Computed values

1. clean Si(001)-2×1, reaction Si3H8(g) → Si3H7* + H* (dissociative adsorption) at neighbouring atoms of two dimers in one row (bare Si and bare Si), 2.36 nm² cell: r2SCAN+rVV10 (remark: other bonds change too) zero-point vibrational energy (ZPVE) correction to the reaction energy of the product relative to the separated reactants 0.03 eV